According to HSE06, a S–Li defect pair (S_O–Li_i) in monoclinic hafnium oxide (P21/c, No. 14) (remark: some electrons of S_O–Li_i(0) may be the host's own; a level of S_O–Li_i may be missing) has an Eb for neutral pair from neutral constituents (positive = bound) of 0.28 eV. At the r²SCAN level, a Cl–F defect pair (Cl_O–F_O) in zincite (zinc oxide) shows an Eb for (Cl_O–F_O)^•• from Cl_O^• + F_O^• (positive = bound) of -0.43 eV.